Calculated properties

With r2SCAN+rVV10, we obtain for the (0001) surface of Hf6C5As2 (space group P-3m1, trigonal) a work function of 5.8 eV.

Calculations on the (10-12) surface of VNi2Be (space group P63/mmc) (no spin) with DFT (PBEsol) yield a work function of 4.5 eV.

With r2SCAN+rVV10, we obtain for the (130) surface of Pt2AgAu3 (space group Cmcm, orthorhombic) a work function of 5.3 eV.

With r2SCAN+rVV10, we obtain for the (001) surface of thallium carbodiimide (space group I4/mmm, tetragonal) a work function of 3.2 eV.